Simulation summary

We ran r²SCAN+rVV10 on a zero-bias junction of FE HfO<sub>2</sub>(001) (Pca2_1) with O-terminated IrO<sub>2</sub>(100) on both sides (8 cation planes thick, rutile IrO2 strained to fit the film, abrupt single-domain model, polarization counted from cubic fluorite, polarized from bottom to top, with one O moved from the film's outermost layer into the electrode at the bottom interface, one per 79 Å², neutral cell) (remark: not checked against measurements; the electrode is strained by up to 5.1%; the film became distorted at an interface) and found that its number of electrons that the defect gives the bottom electrode's own atoms (Bader) is 0.36, its number of electrons that the defect gives the top electrode's own atoms (Bader) is 0.06, its Bader charge of the moved O is -0.46 e and its depth of the moved O past the electrode's first metal plane is 0.50 Å.

When the Mo/o-ZrO<sub>2</sub>/Mo stack in short circuit ((001)-oriented Pca2_1 film, (110)-oriented metal) (8 cation planes thick, bcc Mo strained to fit the film, abrupt single-domain model, polarization counted from cubic fluorite, polarized from bottom to top, with one O moved from the film's outermost layer into the electrode at the bottom interface, one per 80 Å², neutral cell) is calculated with r²SCAN+rVV10 (remark: not checked against measurements), the number of electrons that the defect gives the bottom electrode's own atoms (Bader) is -0.11, the number of electrons that the defect gives the top electrode's own atoms (Bader) is -0.05, the Bader charge of the moved O is -1.14 e and the depth of the moved O past the electrode's first metal plane is 0.71 Å.